First-principles data

With DFT-PBEsol, we obtain for hexagonal YPdAl (-3% biaxial strain in the (11-20) plane, other dimensions held) a DOS within ~0.2 eV of E_F of 0.698 states/eV per atom.
Calculations on antiperovskite Ni3GaC with DFT-PBEsol yield a DOS within ~0.2 eV of E_F of 0.445 states/eV per atom, an isotropically averaged Drude plasma energy of 3.983 eV and a ρ_0λ averaged over transport directions of 12.10 10⁻¹⁶ Ω m².
With vdW-DF-C09, we obtain for monoclinic BiSe [P2_1/c] a DOS within ~0.2 eV of E_F of 0.377 states/eV per atom and an E − E(P-3m1) of 146.7 meV atom⁻¹.
With DFT-PBE, we obtain for monoclinic Ti2PdNiSi4 [Pm] a DOS within ~0.2 eV of E_F of 0.449 states/eV per atom.
With DFT-r2SCAN, we obtain for Sr2HfMnO6 [P4/mmm] (started as P4/mmm) (remark: not the ground state; doubtful) a DOS within ~0.2 eV of E_F of 0.095 states/eV per atom and a spin polarization around the Fermi energy of -10.72 %.
Calculations on monoclinic TaTiSiGe [Pm] with DFT (LDA) yield a DOS within ~0.2 eV of E_F of 0.531 states/eV per atom.
Calculations on C54-TiSi2 with DFT-PBE yield a DOS within ~0.2 eV of E_F of 0.377 states/eV per atom.
With DFT-PBE, we obtain for hcp Ag [P63/mmc] a DOS within ~0.2 eV of E_F of 0.285 states/eV per atom, an isotropically averaged Drude plasma energy of 9.002 eV, a Drude ħω_p (ab-plane component) of 9.022 eV, a c-axis Drude plasma frequency of 8.963 eV, a ρ_0λ averaged over transport directions of 8.621 10⁻¹⁶ Ω m² and a basal-plane ρλ of 8.438 10⁻¹⁶ Ω m². Experiment gives Ag (Fm-3m) a plasma energy of 9 eV and a plasma energy of 9.2 eV (Drude plasma energy).
With DFT-PBE, we obtain for tetragonal ZrMoSe8 [P422] a DOS within ~0.2 eV of E_F of 0.305 states/eV per atom.
With DFT-r2SCAN, we obtain for orthorhombic NbW6 [Fmmm] a DOS within ~0.2 eV of E_F of 0.374 states/eV per atom.
With DFT-PBE, we obtain for hexagonal Sc6CoTe2 [P-62m] (-0.5% uniaxial strain along [0001]) a DOS within ~0.2 eV of E_F of 1.233 states/eV per atom.
With DFT-r2SCAN, we obtain for gamma′-TiCo3 (remark: doubtful) a DOS within ~0.2 eV of E_F of 0.783 states/eV per atom, an average Fermi velocity of 2.959 10⁵ m/s, a spin polarization around the Fermi energy of -91.03 % and a highest spin magnetic moment among all atomic sites of 1.342 μ_B.
With DFT-r2SCAN, we obtain for Zr2Rh [I4/mcm] (-1.5% biaxial strain in the (001) plane) a DOS within ~0.2 eV of E_F of 1.176 states/eV per atom, an E_strained − E_unstrained of 6.698 meV atom⁻¹ and a mean in-plane stress σ_∥ (positive = tensile) of -3.817 GPa.
Calculations on cubic Cr6Cu2CN [Fm-3m] (+3.6% biaxial strain in the (111) plane) with DFT-r2SCAN yield a DOS within ~0.2 eV of E_F of 1.251 states/eV per atom, an E_strained − E_unstrained of 24.79 meV atom⁻¹ and a mean in-plane stress σ_∥ (positive = tensile) of 10.22 GPa.
Calculations on cubic LiNiAl2 [Fm-3m] (at 8 GPa) with DFT-PBE yield a DOS within ~0.2 eV of E_F of 0.240 states/eV per atom and an average Fermi velocity of 9.463 10⁵ m/s.
Calculations on orthorhombic Hf3TiN4 [Pmm2] with DFT-r2SCAN (remark: doubtful) yield a DOS within ~0.2 eV of E_F of 0.277 states/eV per atom.
Calculations on tetragonal CaMoSe2Cl [I-4m2] (on the lattice of CaMoS2Cl) with DFT-PBE yield a DOS within ~0.2 eV of E_F of 0.517 states/eV per atom.
With DFT-PBEsol, we obtain for orthorhombic PtNiSi2 [Pmn2_1] (-0.75% uniaxial strain along [010]) a DOS within ~0.2 eV of E_F of 0.274 states/eV per atom, an E_strained − E_unstrained of 0.521 meV atom⁻¹ and a tension-positive uniaxial stress of -1.631 GPa.
Calculations on orthorhombic Pt4Pd2GeSi2 [Immm] (+1.5% uniaxial strain along [010]) with DFT-PBEsol yield a DOS within ~0.2 eV of E_F of 0.300 states/eV per atom, an E_strained − E_unstrained of 1.373 meV atom⁻¹ and a tension-positive uniaxial stress of 1.919 GPa.
Calculations on rhombohedral Si5C3Ge2 [R3m] with DFT-PBEsol (remark: doubtful: the k-mesh, or the interpolation on it, may be too coarse) yield a DOS within ~0.2 eV of E_F of 0.210 states/eV per atom.
Calculations on hexagonal In2AlBC2 [P-6m2] (at 2 GPa) with DFT-PBE yield a DOS within ~0.2 eV of E_F of 0.361 states/eV per atom.
Calculations on hexagonal BaAlGe [P-6m2] with rSCAN yield a DOS within ~0.2 eV of E_F of 0.467 states/eV per atom and an average Fermi velocity of 5.075 10⁵ m/s.
With DFT-PBEsol, we obtain for hexagonal HfMoN2 [P-6m2] a DOS within ~0.2 eV of E_F of 0.424 states/eV per atom and an average Fermi velocity of 5.002 10⁵ m/s.
Calculations on monoclinic NbPtS4 [P2/m] with DFT-r2SCAN yield a DOS within ~0.2 eV of E_F of 0.598 states/eV per atom.